gaseous SnH3(iPr)⁻, doublet, anion of: trihydrido(isopropyl)tin; ωB97X-D3(BJ) (remark: the ion is at best metastable); maximum H-Sn-H angle 163 °